compound & space group & functional & remark & formation energy referenced to the Pm$\bar{3}$m phases of Ca$_{3}$SnO and Ca$_{3}$SiO [meV/atom] \\
\hline
Sn$_{3}$Ca$_{12}$SiO$_{4}$ & Im$\bar{3}$m & PBE0 & doubtful: it includes the strain energy of another functional's geometry & 3.004 \\
SnCa$_{12}$Si$_{3}$O$_{4}$ & Im$\bar{3}$m & DFT-PBEsol & doubtful: the cell and its end members may not have kept one structure & 2.312 \\